Ni$_{12}$LaB$_6$ [R$\bar{3}$m] by PBEsol => lowest optical-branch frequency at the BZ center (negative for an imaginary mode) 109.6 cm-1
Ba$_3$GeAlSn$_2$ [Imm2] by r²SCAN => atomic volume 35.1 Å³/atom
IrNiGe$_2$ [P2$_1$/c], -2.25% biaxial strain in the (001) plane by PET-OMat-S (machine-learned potential) => strain-induced change in total energy 10.60 meV per atom, mean in-plane stress (negative in compression) -5.260 GPa
Ni$_4$PtPd$_2$Co [P4/mmm] by AM05+SOC => magnetic moment per atom 0.69 μB per atom